Computed values

| formula | case | method | remark | result |
|---|---|---|---|---|
| non-crystalline In-Ga oxide of metal composition In:Ga = 1:1 | O atom (bonded to 3 In and 1 Ga; 2.79 Å from the defect) at interstitial H (charge -1; as a hydroxyl; nearest metals Ga at 2.4 Å, In at 2.5 Å, In at 2.6 Å, Ga at 3.1 Å and In at 3.2 Å) | LAK on r2SCAN geometries | such values missed their lab check; a learned potential made the glass; metals trap two of the electrons, and in HSE06 such forms are almost never as stable as charge +1; includes a lasting rearrangement of the glass | C_Q (e²qQ/h) of ¹⁷O 2.30 MHz |
| amorphous Ga-Zn oxide (Ga:Zn = 5:1) | O atom (bonded to 2 Ga and 2 Zn; to 2 Ga and 1 Zn without the defect; 2.83 Å from the defect) at an O vacancy holding one H (charge -1; as H on metal; the missing O was bonded to 3 Ga; nearest metals Ga at 1.8 Å, Ga at 1.8 Å, Ga at 2.5 Å, Ga at 3.4 Å and Ga at 3.7 Å) | r2SCAN meta-GGA | not checked against measurements; a learned potential made the glass; metals trap two of the electrons; without the cell's charged background, about 0.2 eV higher per unit of positive charge; with the core hole its sign may differ | ΔE$_B$(O 1s, initial state) with respect to the pristine-film O average -0.02 eV; ΔE$_B$(O 1s, initial state) with respect to the same site in the defect-free cell 0.22 eV |
| α-cristobalite SiO$_2$(101) surface with 4.9 single silanol groups/nm² | reaction O-Si(SiCl3)Cl2* + OH → O-Si(SiCl3)Cl(OH)* + Cl (ligand's substitution by a radical; following O-H* + Si2Cl6 → O-Si(SiCl3)Cl2* + HCl; the grafted Si is bonded to one O of the surface; SiCl3 = trichlorosilyl), periodic cell with a 1.63 nm² cross section | r2SCAN+rVV10 | charges from the smooth valence density | net Bader charge of the reacting Si at the TS 2.37 e; net Bader charge of the reacting Cl at the TS -0.58 e; net Bader charge of the reacting O at the TS -0.81 e |
| CF$_2$C(O)CHC(CF)O on Al/Cu-terminated η2-CuAl(001) (axis setting b < c < a) | - | rev-vdW-DF2 | this method missed its lab check | reaction energy of formation from gaseous H$_2$O, CH$_4$, HF and H$_2$ 7.25 eV |
| β-Si$_3$N$_4$(0001) with 6.0 × 10¹⁴ NH$_2$/cm² and 6.0 × 10¹⁴ NH/cm² | etch step (*N)2(*NH)Si(SH) + HCl(g) → (*N)2(*NH)SiCl + H2S(g) (HCl replacing SH), periodic slab with a lateral area of 1.50 nm² | RPBE//r2SCAN+rVV10 | r2SCAN+rVV10 missed its lab check on barriers; a higher saddle may lie on the way; a lower path may exist; a proton is already shared or passed in the adsorbed state; the saddle may be that of another motion | intrinsic activation barrier (referenced to the adsorbed reactants) 1.79 eV |
| oxygen vacancy (V_O) close to the interface between amorphous Y$_2$O$_3$ and amorphous SiO$_2$ | within a-Y$_2$O$_3$, 2.7 Å beyond interface 1, first shell of 4 Y | HISS | one site in one model; a nearby site is lower; a lower state of another sort isn't counted; the same calculation in HSE06 missed its lab check | effective U for charge state 0 0.87 eV |
| bare monoclinic ZrO2(001) | etch step Cl2(g) → Cl (on 1 O and 2 Zr) + Cl (on 1 Zr) (Cl2 breaking its Cl-Cl bond), 1.07 nm² cell | r2SCAN+rVV10 | not checked against measurements; no saddle was found; the barrier from the intact adsorbed state is unknown; the molecule's bond ends only stretched, and its full parting wasn't followed; the surface is metastable, as it has a lower form | forward barrier from the starting geometry of the path 0.00 eV |
| a single V adatom on V(110) | - | DFT (PBEsol) | the same calculation in r2SCAN+rVV10 missed its lab check on metal adatoms; functionals disagree on its spin | E$_{ad}$, free-atom reference (negative for exothermic adsorption) -4.989 eV |